Simulation summary

Crystal	Case	Method	Result
a 5-atom Sb cluster on 4H-SiC(0001), with one H on each top Si atom	lowest heaped or upright form	r2SCAN+rVV10	shortest intracluster Sb–Sb distance 2.80 Å; min. distance to a surface hydrogen atom 3.12 Å; sum of the Bader charges of the cluster atoms 0.05 e; net Hirshfeld spin moment of the cluster 1.0 Bohr magnetons; adhesion energy relative to the free cluster frozen in its supported geometry (positive = bound) 0.50 eV
a 3-atom Sb cluster on bare InP(110)	lowest flat-lying form	r2SCAN+rVV10	shortest intracluster Sb–Sb distance 2.86 Å; min. distance to a surface phosphorus atom 2.52 Å; sum of the Bader charges of the cluster atoms 0.17 e; net Hirshfeld spin moment of the cluster 0.8 Bohr magnetons; adhesion energy relative to the free cluster frozen in its supported geometry (positive = bound) 4.03 eV